According to DFT-LDA, ordered InGa0.5Al0.5O3 [P-6m2] (remark: doubtful) has a directionally averaged hole effective mass (harmonic mean) of 1.827 m_0.